Calculated properties

According to DFT-PBEsol, Al4N3P [Cm] has a polycrystalline transverse sound velocity of 5.083 km/s and a Debye temperature derived from elastic moduli of 724.6 K. At the DFT-PBEsol level, NaBiF6 [R-3] shows a bulk elastic modulus of 7 GPa. According to hybrid DFT (HSE06), IrRuMnNb [F-43m] has a lowest zone-centre optic mode frequency (negative when imaginary) of 186.6 1/cm. At the DFT-PBEsol level, monoclinic ScOF shows a lowest zone-centre optic mode frequency (negative when imaginary) of 85.63 1/cm, a mean electronic dielectric constant ε∞ of 3.786 and a direction-averaged n(0) of 1.946.